Relaxed structures from a DFT study of SiCl2 adsorbed on Si(111), with one H on each top Si atom

They can include metastable forms and reference structures, such as a clean host or a free molecule. Learned potentials proposed many of the starting structures, and made any amorphous part.

A slab (Cl2H18Si55), relaxed in r2SCAN+rVV10 with the first 27 atoms held:
75
Lattice="11.531 0 0 -5.7655 9.9862 0 0 0 31" pbc="T T F"
H 1.922 1.11 5
H 5.766 1.11 5
H 9.609 1.11 5
H 0 4.438 5
H 3.844 4.438 5
H 7.687 4.438 5
H -1.922 7.767 5
H 1.922 7.767 5
H 5.766 7.767 5
Si 1.922 1.11 6.496
Si 5.766 1.11 6.496
Si 9.609 1.11 6.496
Si 0 4.438 6.496
Si 3.844 4.438 6.496
Si 7.687 4.438 6.496
Si -1.922 7.767 6.496
Si 1.922 7.767 6.496
Si 5.766 7.767 6.496
Si 0 0 7.28
Si 3.844 0 7.28
Si 7.687 0 7.28
Si -1.922 3.329 7.28
Si 1.922 3.329 7.28
Si 5.766 3.329 7.28
Si -3.844 6.657 7.28
Si 0 6.657 7.28
Si 3.844 6.657 7.28
Si 0.001 0 9.63
Si 7.688 -0.001 9.628
Si -1.921 3.325 9.63
Si 1.922 3.329 9.634
Si 5.767 3.329 9.628
Si 0.004 6.658 9.63
Si 3.845 6.657 9.63
Si 7.682 6.661 9.624
Si -1.921 9.985 9.628
Si 0.002 2.217 10.428
Si 3.846 2.218 10.412
Si 7.688 2.218 10.415
Si 1.925 5.547 10.426
Si 5.767 5.547 10.417
Si -1.926 5.55 10.396
Si -3.842 8.877 10.417
Si 0.001 8.877 10.415
Si 3.845 8.876 10.416
Si -1.941 5.559 12.741
Si 0.003 2.193 12.791
Si 3.849 2.216 12.76
Si 7.688 2.216 12.764
Si 5.769 5.548 12.768
Si 1.946 5.558 12.788
Si -3.842 8.874 12.768
Si 0.003 8.877 12.765
Si 3.847 8.874 12.765
Si -0.008 4.444 13.437
Si 1.941 1.102 13.543
Si 5.768 1.108 13.53
Si 9.599 1.1 13.543
Si 3.861 4.425 13.542
Si 7.689 4.433 13.529
Si -1.917 7.768 13.529
Si 1.924 7.779 13.543
Si 5.768 7.765 13.534
H 1.968 1.088 15.034
H 5.766 1.109 15.025
H 9.578 1.088 15.035
H 3.885 4.41 15.033
H 7.706 4.44 15.024
H -0.131 4.522 14.984
H -1.915 7.75 15.024
H 1.924 7.798 15.035
H 5.767 7.766 15.029
Si -0.216 4.564 16.882
Cl 0.087 2.484 17.029
Cl 1.759 5.278 17.05

A slab (Cl2H18Si55), relaxed in r2SCAN+rVV10 with the first 27 atoms held:
75
Lattice="11.531 0 0 -5.7655 9.9862 0 0 0 31" pbc="T T F"
H 1.922 1.11 5
H 5.766 1.11 5
H 9.609 1.11 5
H 0 4.438 5
H 3.844 4.438 5
H 7.687 4.438 5
H -1.922 7.767 5
H 1.922 7.767 5
H 5.766 7.767 5
Si 1.922 1.11 6.496
Si 5.766 1.11 6.496
Si 9.609 1.11 6.496
Si 0 4.438 6.496
Si 3.844 4.438 6.496
Si 7.687 4.438 6.496
Si -1.922 7.767 6.496
Si 1.922 7.767 6.496
Si 5.766 7.767 6.496
Si 0 0 7.28
Si 3.844 0 7.28
Si 7.687 0 7.28
Si -1.922 3.329 7.28
Si 1.922 3.329 7.28
Si 5.766 3.329 7.28
Si -3.844 6.657 7.28
Si 0 6.657 7.28
Si 3.844 6.657 7.28
Si 0.002 0.001 9.63
Si 3.843 0 9.629
Si -1.919 3.33 9.632
Si 1.922 3.328 9.629
Si 5.764 3.328 9.629
Si -3.841 6.659 9.632
Si -0.001 6.656 9.631
Si 3.84 6.659 9.624
Si 1.922 9.982 9.624
Si 0.002 2.219 10.422
Si 3.844 2.218 10.418
Si 7.689 2.214 10.405
Si -1.922 5.547 10.431
Si 1.923 5.547 10.414
Si 5.763 5.55 10.405
Si -3.842 8.877 10.422
Si 0.001 8.877 10.414
Si 3.845 8.877 10.41
Si 0.003 2.219 12.775
Si 3.844 2.218 12.77
Si 7.691 2.194 12.756
Si -1.9 5.559 12.796
Si 1.925 5.55 12.763
Si 5.746 5.562 12.755
Si -3.841 8.877 12.775
Si 0.005 8.876 12.762
Si 3.844 8.876 12.758
Si 7.678 4.432 13.437
Si 1.924 1.109 13.538
Si 5.764 1.107 13.532
Si 9.617 1.102 13.535
Si 0.018 4.434 13.547
Si 3.841 4.436 13.532
Si -1.914 7.783 13.547
Si 1.926 7.768 13.528
Si 5.764 7.775 13.536
H 1.927 1.11 15.033
H 5.776 1.108 15.027
H 9.604 1.082 15.027
H 0.051 4.444 15.038
H 3.849 4.444 15.027
H 7.552 4.359 14.981
H -1.887 7.806 15.037
H 1.928 7.769 15.023
H 5.742 7.772 15.028
Si 7.465 4.313 16.878
Cl 9.423 3.55 17.038
Cl 7.824 6.383 17.034

A slab (Cl2H18Si55), relaxed in r2SCAN+rVV10 with the first 27 atoms held:
75
Lattice="11.531 0 0 -5.7655 9.9862 0 0 0 31" pbc="T T F"
H 1.922 1.11 5
H 5.766 1.11 5
H 9.609 1.11 5
H 0 4.438 5
H 3.844 4.438 5
H 7.687 4.438 5
H -1.922 7.767 5
H 1.922 7.767 5
H 5.766 7.767 5
Si 1.922 1.11 6.496
Si 5.766 1.11 6.496
Si 9.609 1.11 6.496
Si 0 4.438 6.496
Si 3.844 4.438 6.496
Si 7.687 4.438 6.496
Si -1.922 7.767 6.496
Si 1.922 7.767 6.496
Si 5.766 7.767 6.496
Si 0 0 7.28
Si 3.844 0 7.28
Si 7.687 0 7.28
Si -1.922 3.329 7.28
Si 1.922 3.329 7.28
Si 5.766 3.329 7.28
Si -3.844 6.657 7.28
Si 0 6.657 7.28
Si 3.844 6.657 7.28
Si -0.001 0.001 9.632
Si 3.85 0.001 9.624
Si 7.69 -0.001 9.631
Si -1.921 3.329 9.629
Si 1.921 3.329 9.63
Si 5.764 3.325 9.624
Si -3.841 6.656 9.629
Si 0.001 6.656 9.629
Si 3.842 6.659 9.632
Si 0.001 2.22 10.421
Si 3.843 2.218 10.411
Si 7.687 2.22 10.411
Si -1.919 5.547 10.418
Si 1.923 5.548 10.422
Si 5.765 5.544 10.407
Si -3.838 8.879 10.404
Si 0.003 8.875 10.416
Si 3.846 8.876 10.431
Si 0 2.22 12.774
Si 3.844 2.215 12.759
Si 7.683 2.22 12.758
Si -1.919 5.546 12.77
Si 1.922 5.547 12.774
Si 5.764 5.522 12.758
Si -3.821 8.888 12.753
Si 0.003 8.877 12.767
Si 3.826 8.89 12.796
Si 5.779 7.761 13.437
Si 1.924 1.113 13.536
Si 5.765 1.11 13.528
Si 9.603 1.129 13.542
Si 0.002 4.437 13.538
Si 3.838 4.427 13.534
Si 7.693 4.435 13.532
Si -1.915 7.764 13.533
Si 1.913 7.761 13.55
H 1.943 1.107 15.029
H 5.767 1.115 15.023
H 9.57 1.162 15.032
H 0 4.438 15.032
H 3.848 4.405 15.025
H 7.683 4.434 15.027
H 5.918 7.704 14.979
H -1.921 7.771 15.027
H 1.892 7.768 15.042
Si 6.057 7.689 16.878
Cl 5.429 9.695 17.026
Cl 4.221 6.676 17.078

A slab (Cl2H18Si55), relaxed in r2SCAN+rVV10 with the first 27 atoms held:
75
Lattice="11.531 0 0 -5.7655 9.9862 0 0 0 31" pbc="T T F"
H 1.922 1.11 5
H 5.766 1.11 5
H 9.609 1.11 5
H 0 4.438 5
H 3.844 4.438 5
H 7.687 4.438 5
H -1.922 7.767 5
H 1.922 7.767 5
H 5.766 7.767 5
Si 1.922 1.11 6.496
Si 5.766 1.11 6.496
Si 9.609 1.11 6.496
Si 0 4.438 6.496
Si 3.844 4.438 6.496
Si 7.687 4.438 6.496
Si -1.922 7.767 6.496
Si 1.922 7.767 6.496
Si 5.766 7.767 6.496
Si 0 0 7.28
Si 3.844 0 7.28
Si 7.687 0 7.28
Si -1.922 3.329 7.28
Si 1.922 3.329 7.28
Si 5.766 3.329 7.28
Si -3.844 6.657 7.28
Si 0 6.657 7.28
Si 3.844 6.657 7.28
Si 7.688 -0.001 9.629
Si 11.529 0.001 9.632
Si -1.92 3.328 9.631
Si 1.92 3.33 9.632
Si 5.769 3.331 9.624
Si 0.001 6.657 9.629
Si 3.842 6.658 9.63
Si 7.688 6.653 9.624
Si -1.92 9.985 9.629
Si 0.002 2.218 10.431
Si 3.848 2.222 10.405
Si 7.687 2.219 10.413
Si -1.921 5.548 10.414
Si 1.922 5.548 10.422
Si 5.765 5.548 10.411
Si -3.844 8.872 10.405
Si 0.002 8.875 10.418
Si 3.844 8.876 10.422
Si -0.02 2.231 12.796
Si 3.865 2.233 12.755
Si 7.686 2.222 12.762
Si -1.925 5.548 12.762
Si 1.921 5.548 12.775
Si 5.767 5.548 12.758
Si -3.845 8.851 12.755
Si 0.002 8.875 12.77
Si 3.843 8.877 12.775
Si 1.934 1.103 13.437
Si 5.771 1.107 13.532
Si 9.593 1.106 13.547
Si 3.848 4.446 13.536
Si 7.686 4.439 13.528
Si -0.005 4.454 13.547
Si -1.917 7.764 13.532
Si 1.923 7.766 13.539
Si 5.761 7.76 13.536
H 2.06 1.029 14.981
H 5.764 1.116 15.027
H 9.56 1.117 15.037
H 3.872 4.444 15.027
H 7.685 4.439 15.023
H -0.031 4.477 15.038
H 5.775 7.741 15.028
H -1.928 7.765 15.027
H 1.921 7.768 15.033
Si 2.145 0.984 16.878
Cl 0.177 0.246 17.035
Cl 1.813 3.058 17.032
